Q: What does r2SCAN+rVV10 give for the W(110) surface carrying 3.5 adsorbed fluorine atoms per nm², with no termination before adsorption (0.85 nm^2 surface supercell) (remark: from a provisional projection)?
A: The mean ICOHP of the intact back bonds to W before the modification (surface W bonded to 1 F of the added atoms) is -2.60 eV and the mean ICOHP of the intact back bonds to W after the modification (surface W bonded to 1 F of the added atoms) is -2.39 eV.